Calculated properties

crystal; space group; method; computed band-gap energy [eV]
Br6GePb2; P-31m; HSE06; 2.96
CeCsFeSe3; Cmcm; HSE06; 1.35